| Compound | Space group | Case | Theory | DOS near E_F (about ±0.2 eV) [states/eV per atom] | DOS spin polarization near E_F [%] | Largest local spin magnetic moment μ_spin [Bohr magnetons] | Energy relative to the unstrained structure [meV per atom] | σ_uniaxial (tensile > 0) [GPa] |
|---|---|---|---|---|---|---|---|---|
| Co5Ni | No. 65 | ε_[100] = +0.8%, uniaxial | HSEsol | 0.331 | -43.32 | 2.080 | 0.187 | 0.875 |